Simulation summary

CaRuAl4Si2 (space group P4/mmm, #123) by r2SCAN meta-GGA => volume-normalised absorption cross-section of a small spherical particle in water over 400–700 nm 12 μm²/μm³, volume-normalised absorption cross-section of a small spherical particle in water over 700–1350 nm 4.6 μm²/μm³
Na3CdSbSe4 (space group P21/c, #14) by r2SCAN+rVV10 => ΔE(VB1–VB2) 0.00 eV